DFT results

crystal; symmetry; system; functional; remark; result
Li2Sn(OH)6·2H2O; P21/c; holes; r2SCAN+SOC; The holes are so heavy that they may hop rather than move in bands, which the calculation assumes; "Seebeck coefficient α for a doping density of 1e+18/cm³ at 900 K 896 uV/K; Seebeck coefficient α for a doping density of 1e+19/cm³ at 900 K 698 uV/K; Seebeck coefficient α for a doping density of 1e+20/cm³ at 900 K 499 uV/K; Seebeck coefficient α for a doping density of 1e+21/cm³ at 900 K 302 uV/K"
GaPO₃S; P1, No. 1; -; r²SCAN; -; "highest phonon frequency ω_max 1151 cm-1; ω_LO,max at Γ 1148 cm-1; DOS-weighted average phonon frequency ω_av 441 cm-1; Debye temperature from the mean phonon frequency 847 K; largest gap in the vibrational density of states (VDOS) 316 cm-1; zero-point energy correction 82.1 meV atom⁻¹"